Simulation summary

β-trisilicon tetranitride, nearest-neighbor C<sub>N</sub>–Ge<sub>Si</sub> pair, charge 0, spin 1/2, on the N site with 3 Si at a mean 1.73 Å, about Cs symmetry, nucleus: N with 3 Si at 1.73 Å, 2.88 Å from the atom with the most spin, mean of 2 alike / HSE06 / ¹⁴N principal hyperfine coupling constant (smallest in magnitude) 1.47 MHz / intermediate-magnitude principal value of the ¹⁴N hyperfine tensor 1.51 MHz / principal ¹⁴N hyperfine coupling constant of largest magnitude 3.98 MHz / core contribution to A<sub>iso</sub>(¹⁴N) -0.61 MHz
wurtzite GaN [P63mc], Zn on Ga's site, charge 0, spin 1/2, about Cs symmetry, nucleus: N with 3 Ga at 1.94 to 1.95 Å and 1 Zn at 2.15 Å, with the most spin / HSE06 / ¹⁴N principal hyperfine coupling constant (smallest in magnitude) -3.69 MHz / intermediate-magnitude principal value of the ¹⁴N hyperfine tensor -3.73 MHz / principal ¹⁴N hyperfine coupling constant of largest magnitude 63.0 MHz / core contribution to A<sub>iso</sub>(¹⁴N) -22.8 MHz
sinoite (disilicon dinitride oxide), Fe<sub>Si</sub> defect, charge 0, spin 2, about C1 symmetry, nucleus: N with 2 Si at 1.70 Å and 1 Fe at 1.88 Å, 1.88 Å from the atom with the most spin / HSE06 / ¹⁴N principal hyperfine coupling constant (smallest in magnitude) 6.04 MHz / intermediate-magnitude principal value of the ¹⁴N hyperfine tensor 9.05 MHz / principal ¹⁴N hyperfine coupling constant of largest magnitude 10.4 MHz / core contribution to A<sub>iso</sub>(¹⁴N) -2.06 MHz
boron nitride (BN) [F-43m, no. 216], V<sub>N</sub> defect, charge 0, spin 1/2, about D2d symmetry, nucleus: N with 4 B at 1.56 Å, 2.9 Å from the atom with the most spin, mean of 2 alike / HSE06 / ¹⁴N principal hyperfine coupling constant (smallest in magnitude) 0.19 MHz / intermediate-magnitude principal value of the ¹⁴N hyperfine tensor 0.24 MHz / principal ¹⁴N hyperfine coupling constant of largest magnitude 0.67 MHz / core contribution to A<sub>iso</sub>(¹⁴N) 0.01 MHz
wurtzite aluminium nitride, nearest-neighbor V<sub>Al</sub>–V<sub>N</sub> pair, charge +3, spin 3/2, about Cs symmetry, nucleus: N with 3 Al at 1.88 to 1.90 Å, with the most spin, mean of 3 alike / HSE06 (remark: a state with opposed spins is lower; the ground state is unsure) / ¹⁴N principal hyperfine coupling constant (smallest in magnitude) -3.94 MHz / intermediate-magnitude principal value of the ¹⁴N hyperfine tensor -4.04 MHz / principal ¹⁴N hyperfine coupling constant of largest magnitude 33.8 MHz / core contribution to A<sub>iso</sub>(¹⁴N) -12.5 MHz